Relaxed structures from a DFT study of Pt at the Σ11 (113)[1-10] symmetric tilt grain boundary in fcc Rh

They can include metastable forms and reference structures, such as a clean host or a free molecule. Learned potentials proposed many of the starting structures, and made any amorphous part.

A slab (PtRh167), relaxed in r2SCAN with the first 21 atoms held:
168
Lattice="9.4061 4.4566 0 0 8.9132 0 0 0 39.15" pbc="T T F"
Rh 1.341 5.662 18.885
Rh 4.028 5.662 18.885
Rh 6.716 5.662 18.885
Rh 9.403 5.662 18.885
Rh 2.685 10.119 18.885
Rh 5.372 10.119 18.885
Rh 8.059 10.119 18.885
Rh 1.341 3.236 20.149
Rh 4.028 3.236 20.149
Rh 6.716 3.236 20.149
Rh 2.685 7.693 20.149
Rh 5.372 7.693 20.149
Rh 8.059 7.693 20.149
Rh 9.403 12.149 20.149
Rh 1.341 5.663 21.413
Rh 4.028 5.664 21.413
Rh 6.716 5.664 21.413
Rh 9.403 5.664 21.413
Rh 2.685 10.12 21.413
Rh 5.372 10.12 21.413
Rh 8.059 10.12 21.413
Rh 1.339 5.705 6.483
Rh 4.027 5.705 6.483
Rh 6.714 5.705 6.483
Rh 9.402 5.705 6.483
Rh 2.683 10.162 6.483
Rh 5.371 10.162 6.483
Rh 8.058 10.162 6.483
Rh 1.341 3.26 7.446
Rh 4.028 3.26 7.446
Rh 6.716 3.26 7.446
Rh 2.685 7.717 7.446
Rh 5.372 7.716 7.446
Rh 8.06 7.716 7.446
Rh 9.403 12.173 7.446
Rh 1.34 0.795 8.651
Rh 2.684 5.252 8.651
Rh 5.371 5.252 8.651
Rh 8.059 5.252 8.651
Rh 4.028 9.708 8.651
Rh 6.715 9.708 8.651
Rh 9.403 9.708 8.651
Rh 2.684 2.84 9.78
Rh 5.371 2.84 9.78
Rh 1.34 7.296 9.78
Rh 4.027 7.296 9.78
Rh 6.715 7.296 9.78
Rh 9.402 7.296 9.78
Rh 8.059 11.753 9.78
Rh 1.341 4.868 10.917
Rh 4.028 4.868 10.917
Rh 6.716 4.868 10.916
Rh 9.403 4.868 10.917
Rh 2.684 9.325 10.916
Rh 5.372 9.325 10.916
Rh 8.059 9.325 10.917
Rh 1.34 2.436 12.056
Rh 4.027 2.436 12.055
Rh 2.683 6.893 12.056
Rh 5.371 6.893 12.055
Rh 8.058 6.893 12.056
Rh 6.714 11.349 12.055
Rh 9.402 11.349 12.056
Rh 2.683 4.461 13.22
Rh 5.37 4.461 13.22
Rh 8.058 4.461 13.22
Rh 1.339 8.917 13.22
Rh 4.027 8.917 13.22
Rh 6.714 8.917 13.22
Rh 9.402 8.917 13.22
Rh 2.683 2.028 14.354
Rh 1.339 6.485 14.354
Rh 4.027 6.485 14.354
Rh 6.714 6.485 14.354
Rh 9.402 6.485 14.354
Rh 5.37 10.941 14.354
Rh 8.058 10.941 14.354
Rh 1.34 4.05 15.506
Rh 4.027 4.05 15.506
Rh 6.715 4.05 15.506
Rh 2.684 8.506 15.506
Rh 5.371 8.506 15.506
Rh 8.059 8.506 15.506
Rh 9.402 12.963 15.506
Rh 1.34 1.625 16.643
Rh 2.684 6.081 16.643
Rh 5.371 6.081 16.643
Rh 8.059 6.081 16.643
Rh 4.027 10.538 16.643
Rh 6.715 10.538 16.643
Rh 9.402 10.538 16.643
Rh 2.684 3.644 17.823
Rh 5.371 3.644 17.823
Rh 1.34 8.101 17.823
Rh 4.028 8.101 17.823
Rh 6.715 8.101 17.823
Rh 9.402 8.101 17.823
Rh 8.059 12.557 17.823
Rh 2.683 3.646 22.472
Rh 5.371 3.646 22.473
Rh 1.34 8.102 22.471
Rh 4.028 8.102 22.473
Rh 6.714 8.102 22.473
Rh 9.402 8.102 22.472
Rh 8.057 12.559 22.472
Rh 1.34 1.627 23.654
Rh 2.684 6.083 23.654
Rh 5.372 6.084 23.655
Rh 8.059 6.084 23.654
Rh 4.027 10.541 23.654
Rh 6.714 10.54 23.655
Rh 9.402 10.54 23.654
Rh 1.34 4.053 24.796
Rh 4.027 4.054 24.796
Rh 6.717 4.054 24.8
Rh 2.683 8.51 24.794
Rh 5.369 8.511 24.8
Rh 8.058 8.51 24.796
Rh 9.403 12.966 24.795
Rh 2.683 2.03 25.933
Rh 1.339 6.486 25.934
Rh 4.026 6.486 25.933
Rh 6.714 6.487 25.934
Rh 9.402 6.486 25.933
Rh 5.37 10.944 25.934
Rh 8.058 10.942 25.933
Rh 2.682 4.461 27.094
Rh 5.369 4.463 27.095
Rh 8.057 4.462 27.094
Rh 1.339 8.918 27.092
Rh 4.028 8.919 27.094
Rh 6.716 8.92 27.095
Rh 9.402 8.918 27.094
Rh 1.34 2.437 28.241
Rh 4.027 2.438 28.239
Rh 2.684 6.893 28.238
Rh 5.371 6.893 28.238
Rh 8.059 6.895 28.239
Rh 6.715 11.35 28.238
Rh 9.403 11.35 28.238
Rh 1.34 4.868 29.373
Rh 4.024 4.863 29.37
Rh 6.713 4.866 29.367
Rh 9.398 4.863 29.358
Rh 2.688 9.32 29.358
Rh 5.373 9.322 29.368
Rh 8.062 9.32 29.37
Rh 2.686 2.826 30.505
Rh 5.371 2.82 30.5
Rh 1.34 7.281 30.501
Rh 4.027 7.28 30.498
Rh 6.715 7.277 30.5
Rh 9.399 7.282 30.505
Rh 8.059 11.737 30.498
Rh 2.691 5.292 31.713
Rh 5.375 5.285 31.707
Rh 8.044 5.284 31.711
Rh 4.045 9.74 31.711
Rh 6.713 9.742 31.706
Rh 9.398 9.749 31.714
Pt 1.341 0.845 31.791
Rh 1.339 3.318 32.68
Rh 4.03 3.282 32.67
Rh 6.71 3.268 32.67
Rh 2.701 7.703 32.682
Rh 5.375 7.724 32.671
Rh 8.055 7.739 32.67
Rh 9.384 12.16 32.682

A slab (PtRh167), relaxed in r2SCAN with the first 21 atoms held:
168
Lattice="9.4061 4.4566 0 0 8.9132 0 0 0 39.15" pbc="T T F"
Rh 1.341 5.662 18.885
Rh 4.028 5.662 18.885
Rh 6.716 5.662 18.885
Rh 9.403 5.662 18.885
Rh 2.685 10.119 18.885
Rh 5.372 10.119 18.885
Rh 8.059 10.119 18.885
Rh 1.341 3.236 20.149
Rh 4.028 3.236 20.149
Rh 6.716 3.236 20.149
Rh 2.685 7.693 20.149
Rh 5.372 7.693 20.149
Rh 8.059 7.693 20.149
Rh 9.403 12.149 20.149
Rh 1.341 5.663 21.413
Rh 4.028 5.664 21.413
Rh 6.716 5.664 21.413
Rh 9.403 5.664 21.413
Rh 2.685 10.12 21.413
Rh 5.372 10.12 21.413
Rh 8.059 10.12 21.413
Rh 1.339 5.703 6.478
Rh 4.027 5.703 6.478
Rh 6.714 5.703 6.478
Rh 9.402 5.703 6.478
Rh 2.683 10.159 6.478
Rh 5.371 10.159 6.478
Rh 8.058 10.159 6.478
Rh 1.341 3.258 7.442
Rh 4.028 3.258 7.441
Rh 6.716 3.258 7.441
Rh 2.685 7.714 7.441
Rh 5.372 7.714 7.441
Rh 8.06 7.714 7.441
Rh 9.403 12.171 7.442
Rh 1.34 0.793 8.648
Rh 2.684 5.249 8.648
Rh 5.371 5.249 8.648
Rh 8.059 5.25 8.648
Rh 4.028 9.706 8.648
Rh 6.715 9.706 8.648
Rh 9.403 9.706 8.648
Rh 2.684 2.838 9.777
Rh 5.371 2.838 9.777
Rh 1.34 7.294 9.777
Rh 4.027 7.294 9.777
Rh 6.715 7.294 9.777
Rh 9.402 7.294 9.777
Rh 8.059 11.751 9.777
Rh 1.341 4.866 10.913
Rh 4.028 4.866 10.913
Rh 6.716 4.866 10.913
Rh 9.403 4.866 10.913
Rh 2.684 9.323 10.913
Rh 5.372 9.323 10.913
Rh 8.059 9.323 10.913
Rh 1.339 2.435 12.053
Rh 4.027 2.435 12.053
Rh 2.683 6.891 12.053
Rh 5.371 6.891 12.053
Rh 8.058 6.891 12.053
Rh 6.714 11.348 12.053
Rh 9.402 11.348 12.053
Rh 2.683 4.459 13.217
Rh 5.371 4.459 13.218
Rh 8.058 4.459 13.218
Rh 1.339 8.916 13.218
Rh 4.027 8.916 13.218
Rh 6.714 8.916 13.218
Rh 9.402 8.916 13.218
Rh 2.683 2.027 14.352
Rh 1.339 6.484 14.352
Rh 4.027 6.484 14.352
Rh 6.714 6.484 14.352
Rh 9.402 6.484 14.352
Rh 5.37 10.94 14.352
Rh 8.058 10.94 14.352
Rh 1.34 4.049 15.505
Rh 4.027 4.049 15.505
Rh 6.715 4.049 15.505
Rh 2.683 8.506 15.505
Rh 5.371 8.506 15.505
Rh 8.059 8.506 15.505
Rh 9.402 12.962 15.505
Rh 1.34 1.624 16.642
Rh 2.684 6.081 16.642
Rh 5.371 6.081 16.642
Rh 8.059 6.08 16.642
Rh 4.027 10.537 16.642
Rh 6.715 10.537 16.642
Rh 9.402 10.537 16.642
Rh 2.684 3.644 17.822
Rh 5.371 3.644 17.822
Rh 1.34 8.101 17.822
Rh 4.028 8.101 17.822
Rh 6.715 8.101 17.822
Rh 9.402 8.101 17.822
Rh 8.059 12.557 17.821
Rh 2.683 3.646 22.473
Rh 5.371 3.646 22.473
Rh 1.339 8.102 22.473
Rh 4.027 8.102 22.473
Rh 6.715 8.102 22.474
Rh 9.402 8.102 22.473
Rh 8.058 12.559 22.474
Rh 1.34 1.626 23.655
Rh 2.684 6.083 23.655
Rh 5.371 6.083 23.656
Rh 8.059 6.083 23.656
Rh 4.028 10.54 23.655
Rh 6.714 10.54 23.656
Rh 9.402 10.54 23.656
Rh 1.34 4.053 24.798
Rh 4.027 4.053 24.798
Rh 6.715 4.053 24.797
Rh 2.683 8.508 24.796
Rh 5.371 8.51 24.797
Rh 8.058 8.51 24.798
Rh 9.402 12.966 24.797
Rh 2.683 2.027 25.933
Rh 1.339 6.485 25.936
Rh 4.027 6.485 25.936
Rh 6.714 6.486 25.935
Rh 9.403 6.486 25.939
Rh 5.369 10.943 25.939
Rh 8.057 10.943 25.935
Rh 2.683 4.461 27.097
Rh 5.373 4.463 27.095
Rh 8.059 4.46 27.097
Rh 1.339 8.916 27.095
Rh 4.027 8.916 27.095
Rh 6.714 8.917 27.097
Rh 9.399 8.919 27.095
Rh 1.329 2.433 28.229
Rh 4.039 2.433 28.229
Rh 2.684 6.893 28.241
Rh 5.372 6.892 28.242
Rh 8.056 6.892 28.241
Rh 6.718 11.349 28.241
Rh 9.403 11.348 28.242
Rh 1.332 4.875 29.368
Rh 4.035 4.875 29.368
Rh 6.717 4.865 29.373
Rh 9.402 4.864 29.374
Rh 2.684 9.299 29.366
Rh 5.371 9.32 29.374
Rh 8.057 9.321 29.373
Pt 2.684 2.818 30.506
Rh 5.389 2.82 30.511
Rh 1.337 7.275 30.511
Rh 4.03 7.275 30.511
Rh 6.716 7.277 30.508
Rh 9.385 7.277 30.511
Rh 8.057 11.733 30.508
Rh 1.329 0.819 31.729
Rh 2.685 5.291 31.739
Rh 5.376 5.284 31.713
Rh 8.058 5.284 31.717
Rh 4.042 9.732 31.729
Rh 6.719 9.741 31.717
Rh 9.4 9.741 31.713
Rh 1.322 3.277 32.699
Rh 4.045 3.277 32.699
Rh 6.715 3.272 32.684
Rh 2.683 7.727 32.677
Rh 5.374 7.728 32.679
Rh 8.058 7.728 32.684
Rh 9.399 12.185 32.678
